Simulation summary

When ZnAl2O4 spinel (space group Fd-3m) (at 600 K) is calculated with r²SCAN, the median heat-carrier MFP is 40 nm, the v_median of heat-carrying phonons is 4.4 km/s and the τ_median of heat-conducting phonons is 7.2 ps. When AgCuGa2Te2Se2 (space group C2) (at 300 K) is calculated with r2SCAN+rVV10, the median heat-carrier MFP is 60 nm, the v_median of heat-carrying phonons is 1.8 km/s and the τ_median of heat-conducting phonons is 29 ps. We ran r²SCAN on Al1 Cu1 F6 (space group R-3) (temp. 300 K) and found that its median heat-carrier MFP is 32 nm, its v_median of heat-carrying phonons is 3.8 km/s and its τ_median of heat-conducting phonons is 8.0 ps. We ran r²SCAN on Ga1 Li1 Ni1 Zr1 (space group F-43m) (temp. 300 K) and found that its median heat-carrier MFP is 37 nm, its v_median of heat-carrying phonons is 2.6 km/s and its τ_median of heat-conducting phonons is 17 ps. When C40 TaSi2 (space group P6422) (at 300 K) is calculated with r²SCAN, the median heat-carrier MFP is 180 nm, the v_median of heat-carrying phonons is 3.8 km/s and the τ_median of heat-conducting phonons is 39 ps. When Fe2 O5 P1 (space group C2/c) (temp. 300 K) is calculated with r2SCAN+U, the median heat-carrier MFP is 8.7 nm, the v_median of heat-carrying phonons is 3.2 km/s and the τ_median of heat-conducting phonons is 2.9 ps. We ran r2SCAN+rVV10 on In2 Mg1 S4 (space group I-42m) (temp. 600 K) and found that its median heat-carrier MFP is 34 nm, its v_median of heat-carrying phonons is 2.2 km/s and its τ_median of heat-conducting phonons is 12 ps. We ran r2SCAN+U on CoSb2O6 (space group P-31m) (at 600 K) and found that its median heat-carrier MFP is 19 nm, its v_median of heat-carrying phonons is 3.1 km/s and its τ_median of heat-conducting phonons is 5.0 ps. We ran r2SCAN+U on As2 Mn1 O6 (space group P-31m) (temp. 600 K) and found that its median heat-carrier MFP is 13 nm, its v_median of heat-carrying phonons is 3.6 km/s and its τ_median of heat-conducting phonons is 3.8 ps. We ran r²SCAN on Cu2 Rb2 S4 Ti1 (space group P4₂/mcm) (temp. 600 K) and found that its median heat-carrier MFP is 8.8 nm, its v_median of heat-carrying phonons is 2.1 km/s and its τ_median of heat-conducting phonons is 4.4 ps. When Cr1 O1 (space group Cccm) (temp. 300 K) is calculated with r2SCAN+U, the median heat-carrier MFP is 98 nm, the v_median of heat-carrying phonons is 3.9 km/s and the τ_median of heat-conducting phonons is 24 ps. We ran r²SCAN on LiAg3Ru2O6 (space group C2/m) (at 600 K) and found that its median heat-carrier MFP is 18 nm, its v_median of heat-carrying phonons is 2.9 km/s and its τ_median of heat-conducting phonons is 7.0 ps. We ran r2SCAN+U on In1 O6 V2 (space group P-1) (temp. 600 K) and found that its median heat-carrier MFP is 11 nm, its v_median of heat-carrying phonons is 3.2 km/s and its τ_median of heat-conducting phonons is 3.1 ps. When Ga4 Mn1 Se8 Zn1 (space group P-4) (temp. 600 K) is calculated with r2SCAN+rVV10, the median heat-carrier MFP is 48 nm, the v_median of heat-carrying phonons is 2.1 km/s and the τ_median of heat-conducting phonons is 20 ps. When Ag2InGaS4 (space group I-4) (at 300 K) is calculated with r²SCAN, the median heat-carrier MFP is 15 nm, the v_median of heat-carrying phonons is 1.6 km/s and the τ_median of heat-conducting phonons is 8.6 ps. We ran r²SCAN on Ga1 Na1 O2 (space group R-3m) (temp. 600 K) and found that its median heat-carrier MFP is 8.3 nm, its v_median of heat-carrying phonons is 3.9 km/s and its τ_median of heat-conducting phonons is 1.9 ps. When MgS (space group R3m) (at 300 K) is calculated with r²SCAN, the median heat-carrier MFP is 69 nm, the v_median of heat-carrying phonons is 3.2 km/s and the τ_median of heat-conducting phonons is 19 ps. We ran r2SCAN+rVV10 on ordered BaTe₀.₅S₀.₅ (space group R-3m) (temp. 600 K) and found that its median heat-carrier MFP is 12 nm, its v_median of heat-carrying phonons is 1.7 km/s and its τ_median of heat-conducting phonons is 6.7 ps. When Co1 Ni7 Si8 (space group P-1) (temp. 600 K) is calculated with r²SCAN, the median heat-carrier MFP is 19 nm, the v_median of heat-carrying phonons is 4.0 km/s and the τ_median of heat-conducting phonons is 4.4 ps. When Mg3 S1 Se2 (space group Immm) (temp. 300 K) is calculated with r²SCAN, the median heat-carrier MFP is 68 nm, the v_median of heat-carrying phonons is 3.4 km/s and the τ_median of heat-conducting phonons is 24 ps. When Ni1 O3 Si1 (space group C2/c) (temp. 300 K) is calculated with r2SCAN+U, the median heat-carrier MFP is 18 nm, the v_median of heat-carrying phonons is 3.5 km/s and the τ_median of heat-conducting phonons is 5.1 ps. When Ca2 O3 V1 (space group P-3m1) (temp. 600 K) is calculated with r2SCAN+U, the median heat-carrier MFP is 12 nm, the v_median of heat-carrying phonons is 4.1 km/s and the τ_median of heat-conducting phonons is 3.0 ps. We ran r2SCAN+U on double perovskite Ca₂CrSbO₆ (temp. 600 K) and found that its median heat-carrier MFP is 21 nm, its v_median of heat-carrying phonons is 3.9 km/s and its τ_median of heat-conducting phonons is 4.5 ps. We ran r2SCAN+rVV10 on K1 Nd1 Te4 (space group P4/nbm) (temp. 300 K) and found that its median heat-carrier MFP is 18 nm, its v_median of heat-carrying phonons is 1.7 km/s and its τ_median of heat-conducting phonons is 10 ps. We ran r²SCAN on As4 Ca1 Mg5 (space group P-3m1) (temp. 300 K) and found that its median heat-carrier MFP is 11 nm, its v_median of heat-carrying phonons is 2.8 km/s and its τ_median of heat-conducting phonons is 3.9 ps. We ran r²SCAN on Tm(SeO3)F (space group P21/c) (at 600 K) and found that its median heat-carrier MFP is 9.9 nm, its v_median of heat-carrying phonons is 2.3 km/s and its τ_median of heat-conducting phonons is 3.5 ps. We ran r²SCAN on Cu1 La3 S7 Si1 (space group P6₃) (temp. 600 K) and found that its median heat-carrier MFP is 24 nm, its v_median of heat-carrying phonons is 2.5 km/s and its τ_median of heat-conducting phonons is 8.7 ps. When Nd3GaO6 (space group Cmc21) (at 600 K) is calculated with r²SCAN, the median heat-carrier MFP is 29 nm, the v_median of heat-carrying phonons is 2.7 km/s and the τ_median of heat-conducting phonons is 7.6 ps. When MgZnV4O10 (space group Amm2) (at 600 K) is calculated with r2SCAN+U, the median heat-carrier MFP is 5.3 nm, the v_median of heat-carrying phonons is 3.2 km/s and the τ_median of heat-conducting phonons is 1.7 ps. When Cu1 O12 Ru2 Sr6 (space group C2/m) (temp. 300 K) is calculated with r²SCAN, the median heat-carrier MFP is 15 nm, the v_median of heat-carrying phonons is 2.9 km/s and the τ_median of heat-conducting phonons is 4.7 ps. We ran r2SCAN+U on O2 V1 (space group Pbca) (temp. 600 K) (remark: These force constants put the top of the spectrum at 813 cm⁻¹, where frozen waves give 856, so the fit is doubtful) and found that its median heat-carrier MFP is 14 nm, its v_median of heat-carrying phonons is 4.2 km/s and its τ_median of heat-conducting phonons is 3.2 ps. When La2 O2 Se1 (space group P-3m1) (temp. 300 K) is calculated with r²SCAN, the median heat-carrier MFP is 42 nm, the v_median of heat-carrying phonons is 2.5 km/s and the τ_median of heat-conducting phonons is 17 ps.